First-principles data

With PET-OMAD-S (machine-learned potential), we obtain for Sc substituting for Ti in Ti4Ir7Si6 [Im-3m] (1 in 8) a substitution energy of -0.86 eV.
Calculations on a tin-on-gallium substitution (Sn(Ga)) in ordered Sc₀.₅Ga₀.₅N [P3m1, trigonal] (1 out of 9) with revTPSS (remark: doubtful: it includes the strain energy of another functional's geometry) yield a substitution energy of 1.74 eV.